ordered Hf0.5Zr0.5O2 [Pc, monoclinic], Ta_Hf-Al_Hf associate, polar orthorhombic phase, Hf and Zr in alternate (001) planes, charge +1, spin 1/2, about C1 symmetry, nucleus: Zr with 7 O at 2.01 to 2.37 Å, 2.37 Å from the atom with the most spin | r2SCAN on HSE06 geometries | CQ(⁹¹Zr) -47.3 MHz | Voronoi atomic spin population ρ -0.007 electrons
monoclinic ZrO2, Os_Zr center, charge -3, spin 1/2, about C1 symmetry, nucleus: Zr with 7 O at 2.06 to 2.22 Å, 3.55 Å from the atom with the most spin | PBEsol on HSE06 geometries (remark: not checked against measurements; this charge is never the stable one) | CQ(⁹¹Zr) -17.8 MHz